Calculated properties

With DFT (r2SCAN), we obtain for a (010)-oriented Ag2 Ir1 Zn8 surface (No. 71) (10.1 Å film) (remark: doubtful) a density of states within about 0.2 eV of the Fermi energy of 0.298 states/eV per atom. With MACE-MPA-0 (machine-learned potential), we obtain for RbTlZn2Sb2 (P-3m1) a wavenumber of the lowest-lying optical phonon at the Brillouin zone centre (negative if imaginary) of 39.16 cm^-1.